DFT results

NbMoTe4, two-dimensional crystal; r2SCAN; E_vac − EF 5.16 eV